Calculated properties

zinc-blende GaAs (F-43m), Mn on Ga's site, charge 0, spin 2, about C3v symmetry by HSE06 hybrid DFT → total arsenic spin population -0.68 electrons, total gallium spin population 0.07 electrons, total manganese spin population 4.61 electrons